compound  symmetry  system  theory  result
Sn3SeTe2  No. 164  ordered P-3m1 structure with 17% unlike-atom pairs  PBEsol  D_calc 6.539 g/cm^3; average distance from each atom to its closest neighbor 3.069 Å; unit-cell edge length a 4.354 Å; c lattice constant 21.35 Å
PdNiSn  P4/nmm  -  r2SCAN  D_calc 9.885 g/cm^3; average distance from each atom to its closest neighbor 2.579 Å; unit-cell edge length a 3.818 Å; c lattice constant 6.541 Å; ⟨d⟩ from the Sn site to its 9 NNs 2.647 Å
Re3Si2Te6  No. 163  -  r2SCAN  D_calc 9.019 g/cm^3; average distance from each atom to its closest neighbor 2.636 Å; unit-cell edge length a 7.413 Å; c lattice constant 10.68 Å; ⟨d⟩ from the Re site to its 6 NNs 2.722 Å
LuScH2Br4  No. 174  -  HSE06+D3  D_calc 5.410 g/cm^3; average distance from each atom to its closest neighbor 2.426 Å; unit-cell edge length a 6.343 Å; c lattice constant 14.31 Å
BaSrPd2Rh4In8  No. 10  -  r2SCAN  D_calc 8.200 g/cm^3; average distance from each atom to its closest neighbor 2.837 Å; unit-cell edge length a 7.881 Å; b lattice parameter 4.503 Å; c lattice constant 10.45 Å; β angle of the conventional unit cell 105.1 deg
intermetallic Co5Pd  No. 164  -  r2SCAN  D_calc 9.530 g/cm^3; average distance from each atom to its closest neighbor 2.478 Å; unit-cell edge length a 2.554 Å; c lattice constant 12.37 Å; ⟨d⟩ from the Co site to its 12 NNs 2.533 Å
copper cobalt tin silicide (Cu4Co8Sn3Si)  No. 166  -  PBEsol  D_calc 9.585 g/cm^3; average distance from each atom to its closest neighbor 2.423 Å; unit-cell edge length a 4.075 Å; c lattice constant 40.10 Å; ⟨d⟩ from the Cu site to its 14 NNs 2.666 Å
Cd2Mg2SSe3  No. 156  -  PBEsol  D_calc 4.283 g/cm^3; average distance from each atom to its closest neighbor 2.547 Å; unit-cell edge length a 4.219 Å; c lattice constant 13.64 Å; ⟨d⟩ from the Mg site to its 4 NNs 2.554 Å
intermetallic Ti4CuAl5  No. 123  -  r2SCAN  D_calc 4.196 g/cm^3; average distance from each atom to its closest neighbor 2.745 Å; unit-cell edge length a 2.832 Å; c lattice constant 19.25 Å; ⟨d⟩ from the Cu site to its 12 NNs 2.654 Å
intermetallic CrNi  No. 221  -  PBEsol  D_calc 7.940 g/cm^3; average distance from each atom to its closest neighbor 2.468 Å; unit-cell edge length a 2.850 Å; ⟨d⟩ from the Ni site to its 8 NNs 2.468 Å
HgMoO4  P2/c  -  HSE06  D_calc 7.583 g/cm^3; average distance from each atom to its closest neighbor 1.871 Å; unit-cell edge length a 5.208 Å; b lattice parameter 5.989 Å; c lattice constant 5.063 Å; β angle of the conventional unit cell 90.87 deg
SnMoSe4  I41md  -  r2SCAN  D_calc 5.778 g/cm^3; average distance from each atom to its closest neighbor 2.499 Å; unit-cell edge length a 8.770 Å; c lattice constant 7.929 Å; ⟨d⟩ from the Se site to its 3 NNs 2.636 Å
LaOs2Ge2  I4/mmm  -  PBEsol  D_calc 11.98 g/cm^3; average distance from each atom to its closest neighbor 2.619 Å; unit-cell edge length a 4.248 Å; c lattice constant 10.21 Å; ⟨d⟩ from the La site to its 16 NNs 3.302 Å
In2PAs  No. 115  -  r2SCAN  D_calc 5.143 g/cm^3; average distance from each atom to its closest neighbor 2.587 Å; unit-cell edge length a 4.247 Å; c lattice constant 6.005 Å; d_min(In–any atom) 2.573 Å
magnesium mercury selenide (MgHg3Se4)  No. 7  -  r2SCAN  D_calc 6.799 g/cm^3; average distance from each atom to its closest neighbor 2.628 Å; unit-cell edge length a 7.500 Å; b lattice parameter 8.660 Å; c lattice constant 7.518 Å; β angle of the conventional unit cell 109.6 deg
yttrium lutetium aluminum oxide (YLuAl2O6)  No. 123  -  HSE06  D_calc 6.981 g/cm^3; average distance from each atom to its closest neighbor 1.984 Å; unit-cell edge length a 5.183 Å; c lattice constant 3.664 Å; ⟨d⟩ from the Y site to its 12 NNs 2.594 Å
BaAl2HfO6  R32  -  HSE06  D_calc 7.198 g/cm^3; average distance from each atom to its closest neighbor 1.989 Å; unit-cell edge length a 5.329 Å; c lattice constant 13.11 Å; ⟨d⟩ from the Hf site to its 3 NNs 2.050 Å
silver calcium gallium telluride (AgCa2GaTe4)  No. 121  -  PBEsol  D_calc 4.422 g/cm^3; average distance from each atom to its closest neighbor 2.753 Å; unit-cell edge length a 6.511 Å; c lattice constant 13.61 Å; ⟨d⟩ from the Ca site to its 4 NNs 3.018 Å
SrPO3  No. 139  -  r2SCAN  D_calc 5.071 g/cm^3; average distance from each atom to its closest neighbor 1.964 Å; unit-cell edge length a 5.361 Å; c lattice constant 7.594 Å; ⟨d⟩ from the P site to its 6 NNs 1.896 Å
intermetallic PtAg  No. 227  -  r2SCAN  D_calc 15.73 g/cm^3; average distance from each atom to its closest neighbor 2.828 Å; unit-cell edge length a 7.998 Å; ⟨d⟩ from the Pt site to its 12 NNs 2.828 Å
intermetallic WRu2Co  No. 166  -  r2SCAN  D_calc 13.32 g/cm^3; average distance from each atom to its closest neighbor 2.642 Å; unit-cell edge length a 2.720 Å; c lattice constant 25.97 Å; ⟨d⟩ from the Ru site to its 12 NNs 2.697 Å
intermetallic NaSrHgBi  No. 216  ε_biax = -1.5% in the (001) plane  HSE06  D_calc 7.100 g/cm^3; average distance from each atom to its closest neighbor 3.406 Å; smallest first-neighbour distance of mercury 3.406 Å; maximum first-shell bond length around mercury 3.406 Å; strain component in the direction normal to (001) 0.824 %
Zr3Sn  Cmcm  -  r2SCAN  D_calc 7.306 g/cm^3; average distance from each atom to its closest neighbor 3.034 Å; unit-cell edge length a 6.116 Å; b lattice parameter 11.31 Å; c lattice constant 5.155 Å; ⟨d⟩ from the Zr site to its 12 NNs 3.168 Å
silver indium antimonide (Ag8In3Sb)  No. 160  -  r2SCAN  D_calc 9.098 g/cm^3; average distance from each atom to its closest neighbor 2.929 Å; ⟨d⟩ from the Sb site to its 16 NNs 3.300 Å